First-principles data

O at the coincidence interface of Cu(111) with Ti-terminated TiN(111), most stable site, one solute atom per 0.66 nm², matched at 4:3 surface cells, rotated by 30°, TiN strained by -2.4% and -2.4% / r2SCAN meta-GGA (remark: an idealized interface, with no sites tried inside the TiN) / shortest O-Ti distance from the solute 2.02 Å / shortest O-Cu distance from the solute 2.08 Å / Bader charge of the O solute -1.31 e / Voronoi volume of the O solute 8.9 Å³